Zr4InGeN2 (space group P-6m2) by r2SCAN -> interband imaginary permittivity ε″ at 3 eV 14, interband imaginary permittivity ε″ at 5 eV 7.4
Zr2FeCo (space group P4/mmm) by r2SCAN -> interband imaginary permittivity ε″ at 3 eV 19, interband imaginary permittivity ε″ at 5 eV 12